Cs2SiF6 (space group Fm-3m) / GGA-PBEsol / theoretical maximum bandgap in the neighbourhood of the Fermi energy: 7.201 eV / theoretical gap between the highest occupied and lowest unoccupied levels: 7.201 eV
In3GaP2As2 (space group Fmm2), germanium-on-arsenic substitution (Ge(As)), 1 out of 8 / HSE (remark: doubtful: the run may have ended in a false, metastable or unconverged electronic or spin state) / theoretical maximum bandgap in the neighbourhood of the Fermi energy: 0.770 eV